SSb2Te2 in R3m, Cl_S, 1/7 substitution / PBE+D3 (remark: doubtful: it includes the strain energy of another functional's geometry) / energy of substitution: -0.39 eV
CdHg2Se3Te3Zn3 in P31m / PBE+U (remark: doubtful: it includes the strain energy of another functional's geometry) / mixing enthalpy with respect to P3m1 HgZnSeTe and P3m1 CdZnSeTe: 0.346 meV/atom